Crystal  Symmetry  System  Method  Remark  Substitutional energy [eV]
cubic Mg  Fm3̄m  substitutional Ga, 1 out of 27  rSCAN  -  -0.28
tetragonal NbP  I4₁md  substitutional W impurity at the Nb site, 1 out of 18  optB88-vdW  doubtful: it includes the strain energy of another functional's geometry  1.07